DFT results

With r2SCAN+rVV10 on rev-vdW-DF2 geometries, we obtain for an ordered monolayer of the phosphonic acid C10H6F17O3P (R-PO(OH)2 → RPO3* + H2, R = 1H,1H,2H,2H-perfluorodecyl) on bare (111)-oriented platinum surface (3 molecules per nm², 1 per cell) (remark: not checked against measurements) an energy of reaction per attached molecule starting from the unfunctionalised substrate and the gas (negative if downhill) of -0.90 eV and a bare-surface work function Φ0 of 5.84 eV.